Simulation summary

Task: estimate the r2SCAN + spin-orbit coupling result for n-type carriers in tetragonal LuOI in P4/nmm.
Answer: maximum PF/τ at 300 K 13 ×10¹⁰ W/(m K² s), maximum PF/τ at 600 K 29 ×10¹⁰ W/(m K² s) and maximum PF/τ at 900 K 47 ×10¹⁰ W/(m K² s)

Q: What does HSE06 + spin-orbit coupling give for holes in Ba2SrMoO6 in I4/m?
A: The thermoelectric power at 600 K and a carrier density of 1e+18 cm⁻³ is 846 uV/K, the thermoelectric power at 600 K and a carrier density of 1e+19 cm⁻³ is 648 uV/K, the thermoelectric power at 600 K and a carrier density of 1e+20 cm⁻³ is 450 uV/K and the thermoelectric power at 600 K and a carrier density of 1e+21 cm⁻³ is 250 uV/K.